DFT results

[r2SCAN+rVV10] Sr3Bi2Se6 (space group R-3m), (0001) surface: surface energy = 0.15 J/m^2